AlGaS2Te in Pmm2, no. 25, 2 + 2 superlattice; PET-OMat-S (machine-learned potential); incompressibility: 25 GPa
SrCaAg2AsP in P3m1, no. 156, 1 + 1 superlattice; DFT (r2SCAN); incompressibility: 61 GPa
VWNi8 in Pmmn, no. 59, 2 + 2 superlattice; MACE-MPA-0 (machine-learned potential); incompressibility: 208 GPa
MgZnS2 in P3m1, no. 156, 2 + 2 superlattice; CHGNet 0.3.0 (machine-learned potential); incompressibility: 58 GPa